Calculated properties

At the r2SCAN+rVV10 level, one palladium atom on free-standing monolayer 1H-MoSe2 with oxygen in place of one selenium of the upper face (where it lands from below) shows a Bader effective charge of Pd, positive for electron loss of 0.08 e, a Pd magnetic moment (Hirshfeld) of 0.00 Bohr magnetons, a N↑ − N↓ of 0 Bohr magnetons, a shortest Pd–Se distance d_min of 2.41 Å and a shortest Pd–Mo distance d_min of 2.90 Å.
At the r2SCAN+rVV10 level, one Pd atom on suspended single-layer 1H-WSe2 containing one W vacancy (where it lands from above) shows a Bader effective charge of Pd, positive for electron loss of 0.14 e, a Pd magnetic moment (Hirshfeld) of 0.00 Bohr magnetons, a N↑ − N↓ of 0 Bohr magnetons, a shortest Pd–Se distance d_min of 2.43 Å and a shortest Pd–W distance d_min of 2.88 Å.